Simulation summary

formula, symmetry, functional, result
Ta6PtGa, "Pm-3, no. 200", r²SCAN, interband ε2 (0.5 eV) 98; interband ε2 (0.75 eV) 36; interband ε2 (1 eV) 27; interband ε2 (1.25 eV) 43; interband ε2 (1.5 eV) 52; interband ε2 (2 eV) 33
HfZr2NiIr2Ga3, "Amm2, no. 38", r²SCAN, interband ε2 (3 eV) 19; interband ε2 (5 eV) 14
La2Ge5, "Cmmm, no. 65", r²SCAN, interband ε2 (3 eV) 16; interband ε2 (5 eV) 9.3
Nb6CrRu5, Cmmm, r²SCAN, interband ε2 (3 eV) 27; interband ε2 (5 eV) 19
zeta-Fe2N-type V2C, -, r²SCAN, interband ε2 (0.5 eV) 65; interband ε2 (0.75 eV) 57; interband ε2 (1 eV) 45; interband ε2 (1.25 eV) 35; interband ε2 (1.5 eV) 32; interband ε2 (2 eV) 28
Y2Rh3PtGa4, P-4m2, r²SCAN, interband ε2 (0.5 eV) 84; interband ε2 (0.75 eV) 51; interband ε2 (1 eV) 38; interband ε2 (1.25 eV) 28; interband ε2 (1.5 eV) 21; interband ε2 (2 eV) 13
Sc2MgHg, "Fm-3m, no. 225", r²SCAN, interband ε2 (3 eV) 10; interband ε2 (5 eV) 7.0
Pd7AgTe2, "I4/mmm, no. 139", r²SCAN, interband ε2 (3 eV) 9.9; interband ε2 (5 eV) 4.2
BaLa2Rh9, "R-3m, no. 166", r²SCAN, interband ε2 (3 eV) 15; interband ε2 (5 eV) 8.5
CaZr2Pt2, "I4/mmm, no. 139", r²SCAN, interband ε2 (0.5 eV) 35; interband ε2 (0.75 eV) 37; interband ε2 (1 eV) 35; interband ε2 (1.25 eV) 19; interband ε2 (1.5 eV) 16; interband ε2 (2 eV) 11
Ca4CuAuN2, "Amm2, no. 38", r²SCAN, interband ε2 (0.5 eV) 9.8; interband ε2 (0.75 eV) 1.7; interband ε2 (1 eV) 3.0; interband ε2 (1.25 eV) 11; interband ε2 (1.5 eV) 20; interband ε2 (2 eV) 12
Zr6Sn2O, "P4/mnc, no. 128", r²SCAN, interband ε2 (0.5 eV) 51; interband ε2 (0.75 eV) 55; interband ε2 (1 eV) 48; interband ε2 (1.25 eV) 38; interband ε2 (1.5 eV) 29; interband ε2 (2 eV) 16
CaY3Au4, "R-3m, no. 166", r²SCAN, interband ε2 (3 eV) 7.2; interband ε2 (5 eV) 6.3
YMnCoP2, "I-4m2, no. 119", r²SCAN, interband ε2 (3 eV) 9.7; interband ε2 (5 eV) 11
CmNi2Pt3, "P6/mmm, no. 191", r²SCAN, interband ε2 (0.5 eV) 67; interband ε2 (0.75 eV) 62; interband ε2 (1 eV) 52; interband ε2 (1.25 eV) 41; interband ε2 (1.5 eV) 33; interband ε2 (2 eV) 20
Cs3Pb4F12, Im-3m, r²SCAN, interband ε2 (0.5 eV) 0.08; interband ε2 (0.75 eV) 0.07; interband ε2 (1 eV) 0.04; interband ε2 (1.25 eV) 0.03; interband ε2 (1.5 eV) 0.02; interband ε2 (2 eV) 0.00
Ca2HfRh4As3, P-4m2, r²SCAN, interband ε2 (3 eV) 14; interband ε2 (5 eV) 8.0
Mg3Ag4Ga, "I4/mmm, no. 139", r²SCAN, interband ε2 (3 eV) 8.1; interband ε2 (5 eV) 2.1
AgZn6Ga5, "Pmmm, no. 47", r²SCAN, interband ε2 (3 eV) 13; interband ε2 (5 eV) 2.5
AlTi7N8, "Fm-3m, no. 225", r²SCAN, interband ε2 (3 eV) 2.8; interband ε2 (5 eV) 5.6
MnCoGe, "P-62m, no. 189", r²SCAN, interband ε2 (3 eV) 18; interband ε2 (5 eV) 11
SrAg9Bi2, R-3m, r²SCAN, interband ε2 (3 eV) 10; interband ε2 (5 eV) 4.4
Sc3Mg3PtAu2, "P-62m, no. 189", r²SCAN, interband ε2 (3 eV) 7.3; interband ε2 (5 eV) 8.9
Mg2Ag5Al, Pbam, r²SCAN, interband ε2 (3 eV) 7.5; interband ε2 (5 eV) 2.7
Ti2Ga3Al, Cmmm, r²SCAN, interband ε2 (3 eV) 16; interband ε2 (5 eV) 17
IrB3, "P6_3/mmc, no. 194", r²SCAN, interband ε2 (3 eV) 6.7; interband ε2 (5 eV) 6.1
LiLa2Pt4Ge3, "P-4m2, no. 115", r²SCAN, interband ε2 (3 eV) 8.8; interband ε2 (5 eV) 8.2
Mg3ZnAl, "C2/m, no. 12", r²SCAN, interband ε2 (3 eV) 6.9; interband ε2 (5 eV) 1.3
Ca3LaPt8, "R3m, no. 160", r²SCAN, interband ε2 (0.5 eV) 38; interband ε2 (0.75 eV) 35; interband ε2 (1 eV) 31; interband ε2 (1.25 eV) 27; interband ε2 (1.5 eV) 31; interband ε2 (2 eV) 20
MgCo4Ge6, "I-42m, no. 121", r²SCAN, interband ε2 (3 eV) 18; interband ε2 (5 eV) 14
Nb2Pd, Fmmm, r²SCAN, interband ε2 (3 eV) 17; interband ε2 (5 eV) 12
Li2Hg2In, P4/mbm, r²SCAN, interband ε2 (3 eV) 7.5; interband ε2 (5 eV) 2.0